rVV10 predicts that Zr3S3SeTe2 (Cm) (-3% biaxial strain in the (001) plane) has a strain energy of 20.19 meV atom⁻¹ and a direction-averaged in-plane stress σip (positive for tension) of -4.003 GPa.
LDA gives monoclinic ordered ZnSe₀.₆S₀.₂Te₀.₂ (Cm) (under biaxial strain of +1% in the (001) plane) a strain energy of 1.254 meV atom⁻¹ and a direction-averaged in-plane stress σip (positive for tension) of 0.903 GPa.
rVV10 gives rhombohedral Ga₂PbBr₆ (R3) (under biaxial strain of -3% in the (0001) plane) a strain energy of 6.304 meV atom⁻¹ and a direction-averaged in-plane stress σip (positive for tension) of -1.104 GPa.
SevenNet-l3i5 (machine-learned potential) predicts that monoclinic ordered K₀.₅Na₀.₅TlI₂ (P2/m) (uniaxial strain ∥ [100]: +3%) has a strain energy of 0.941 meV atom⁻¹ and a uniaxial stress σ (positive in tension) of 0.237 GPa.
Stillinger-Weber (force field) gives monoclinic ordered Zn₀.₂₅Cd₀.₇₅S₀.₂₅Se₀.₅Te₀.₂₅ (Cm) (uniaxial strain ∥ [010]: +1%) a strain energy of 0.612 meV atom⁻¹ and a uniaxial stress σ (positive in tension) of 0.716 GPa.
PBEsol predicts that Mg2ZnCdSe4 (Cm) (+3% biaxial strain in the (010) plane) has a strain energy of 12.28 meV atom⁻¹ and a direction-averaged in-plane stress σip (positive for tension) of 2.548 GPa.
r²SCAN gives trigonal GaAl₂BP₄ (P3m1) (under biaxial strain of +1.5% in the (0001) plane) a strain energy of 5.334 meV atom⁻¹ and a direction-averaged in-plane stress σip (positive for tension) of 3.084 GPa.
PBEsol predicts that tetragonal ordered CdSe₀.₅Te₀.₅ (P-4m2) (-2.25% [001] uniaxial strain, lateral dimensions fixed) has a strain energy of 2.939 meV atom⁻¹ and a uniaxial stress σ (positive in tension) of -1.317 GPa.
r2SCAN+rVV10 gives monoclinic YScIn₂N₄ (C2/m) ((001) plane strained biaxially by +2.4%, remaining dimensions unchanged) a strain energy of 18.85 meV atom⁻¹ and a direction-averaged in-plane stress σip (positive for tension) of 9.315 GPa.
LDA predicts that GaS (R-3m) (-3% uniaxial strain along [11-20]) has a strain energy of 6.681 meV atom⁻¹ and a uniaxial stress σ (positive in tension) of -3.572 GPa.
PET-MAD-S 1.6 (machine-learned potential) gives Zn2Si (Fm-3m) (-2% biaxial strain in the (001) plane) a strain energy of 3.660 meV atom⁻¹ and a direction-averaged in-plane stress σip (positive for tension) of -1.798 GPa.
r²SCAN gives tetragonal ordered Mg₀.₅Zn₀.₅O (P4/mmm) (uniaxial strain ∥ [110]: -0.5%) a strain energy of 0.163 meV atom⁻¹ and a uniaxial stress σ (positive in tension) of -1.042 GPa.
PET-OMat-S (machine-learned potential) predicts that trigonal Sr₂CaO₃ (P-3m1) (under biaxial strain of +1% in the (0001) plane) has a strain energy of 1.876 meV atom⁻¹ and a direction-averaged in-plane stress σip (positive for tension) of 1.812 GPa.
optB88-vdW gives YLu2F3Br6 (C2/m) (+1% uniaxial strain along [001]) a strain energy of 0.311 meV atom⁻¹ and a uniaxial stress σ (positive in tension) of 0.368 GPa.
PET-MAD-S 1.6+D3(BJ) (machine-learned potential) gives trigonal LiRhS₂ (P-3m1) ([0001]–[1-100] shear strain: +3%) a strain energy of 1.505 meV atom⁻¹ and a shear stress σs of 1.045 GPa.
TM gives tetragonal LiLa₂AuO₂Se₂ (P-4m2) ((001) plane strained biaxially by +2.4%, remaining dimensions unchanged) a strain energy of 11.90 meV atom⁻¹ and a direction-averaged in-plane stress σip (positive for tension) of 4.209 GPa.